Computed values

When MgZnSn$_2$Sb$_4$ [I$\bar{4}$, no. 82] is calculated with r²SCAN+rVV10, the magnetization M is 0.0 μ_B/atom.
We ran DFT-r2SCAN on the (10$\bar{1}$) surface plane of Cs$_2$PaF$_7$ [C2/c, no. 15] and found that its ionization potential (IP) is 7.7 eV.